DFT results

Formula, Space group, System, Method, Remark, Result
sphalerite-type cadmium telluride, -, substitutional phosphorus impurity at the tellurium site next to the hydrogen interstitial, HSE06, -, "binding energy for EF = Ev + Eg/2 (energy released on pairing) 1.32 eV; binding energy for n-type limit, EF = Ec (energy released on pairing) 0.97 eV; binding energy for neutral pair from neutral constituents (energy released on pairing) 2.83 eV"
(110) Sn4Te3Se surface, "Cmmm, #65", "terminated by a half-occupied layer of Sn over TeSe and, on the other side, terminated by a half-occupied layer of Sn over 2 Te", r2SCAN+rVV10, -, avg. surface energy γs 0.40 J/m²; mean tensile surface stress averaged over in-plane directions 0.3 N/m
Ruddlesden-Popper strontium orthotitanate, -, hydrogen interstitial, HSE06, -, E(0/+) - E_VBM 3.52 eV; E_CBM - E(0/+) 0.00 eV
tantalum gold sulfide Ta14AuS2, "R-3, #148", "(10-11) face, terminated by a half-occupied layer of Ta over Ta and Ta", r2SCAN, -, work function φ 4.01 eV
C8H8BF2LiN2O4, "P21/m, #11", -, r2SCAN+rVV10, -, average volume per atom 10.0 Å3/atom
Fe3Ga4, C2/m, "neutral Ga vacancy, site 4i at 0.27 0 0.08, Ga-rich", r2SCAN, ends as Fe on Ga's site beside a vacancy of Fe, defect formation enthalpy ΔHf 1.28 eV
yttrium zinc nitride Y3ZnN, "Pm-3m, #221", "(210) face, terminated by a half-occupied layer of YZn over Y2N", r2SCAN, -, surface energy γ 1.40 J/m²
(-111) C4H14Br4N2Pb surface, "P-1, #2", "terminated by Br over HBr, 4 H, H2Br, H, C, HBr, N and C2NH3", r2SCAN+rVV10, -, outward displacement of the outermost Br atoms relative to the slab centre 0.00 angstrom
copper technetium chloride Cu2TcCl6, "R-3, #148", -, r2SCAN+rVV10, -, magnetization M 0.00 μ_B/atom
(1-11) C30H28CuN8O6S2 surface, "P-1, #2", "terminated by H (out of C2H2) over H (out of CH), O, a half-occupied layer of C4H6, H, C (out of CH), H, H2N, C2H (out of C2H2) and C, from the bulk band edges", HSE06, -, IP 6.35 eV
(Sc0.75In0.25)2Si2O7, "C2/m, #12", randomly mixed alloy, HSE06, -, "energy gap to the conduction band edge at the zone-boundary point k = (0, 1, 0) 6.49 eV"
AgScP2Se6, "P-31c, #163", substitutional arsenic impurity at the selenium site, r2SCAN+rVV10 with HSE06 band edges, further charges may be stable, E(−/0) - E_VBM 0.85 eV; E_CBM - E(−/0) 1.53 eV
(111) intermetallic CaBe13 surface, "Fm-3c, #226", "terminated by a half-occupied layer of Be over Ca and, on the other side, terminated by a half-occupied layer of Be over 3 Be and Be", r2SCAN, -, avg. surface energy γs 2.41 J/m²; mean tensile surface stress averaged over in-plane directions 0.8 N/m
antifluorite sodium selenide, -, "substitutional chlorine impurity at the selenium site, optimal growth conditions for forming the defect", r2SCAN+rVV10 with HSE06 band edges, -, ΔEf(q = +1) with the Fermi energy at the VBM -2.02 eV; ΔEf(q = 0) with the Fermi energy at the VBM 0.93 eV
HgCdS2, Pmn21, "Fe on Cd's site, in the growth that favours it most", r2SCAN+rVV10 with HSE06 band edges, -, ΔEf(q = +1) with the Fermi energy at the VBM -0.54 eV; ΔEf(q = 0) with the Fermi energy at the VBM 0.39 eV; ΔEf(q = -1) with the Fermi energy at the VBM 2.61 eV
zinc-blende indium phosphide, "F-43m, #216", substitutional silicon impurity at the indium site next to the hydrogen interstitial, HSE06, shallow levels aren't counted, highest thermodynamically stable charge state 2 e; min. stable charge state 0 e